LaCe2RhPd2Pb3 (Amm2, No. 38) | r2SCAN meta-GGA | N_6s(E_F) of Pb in states/(eV·Pb atom): 0.012 | N_6p(E_F) of Pb in states/(eV·Pb atom): 0.30
Cr4Rh7Pt (P-1, No. 2) | r2SCAN meta-GGA | N_3d(E_F) of Cr in states/(eV·Cr atom): 0.76 | N_4d(E_F) of Rh in states/(eV·Rh atom): 0.81 | N_5d(E_F) of Pt in states/(eV·Pt atom): 0.59
LaNiRh2 (R-3m, No. 166) | r2SCAN meta-GGA | N_5d(E_F) of La in states/(eV·La atom): 0.24 | N_4f(E_F) of La in states/(eV·La atom): 0.046 | N_3d(E_F) of Ni in states/(eV·Ni atom): 0.70 | N_4d(E_F) of Rh in states/(eV·Rh atom): 0.68
W2AlSi (P4mm, No. 99) | r2SCAN meta-GGA | N_5d(E_F) of W in states/(eV·W atom): 0.41 | N_3p(E_F) of Al in states/(eV·Al atom): 0.065 | N_3p(E_F) of Si in states/(eV·Si atom): 0.056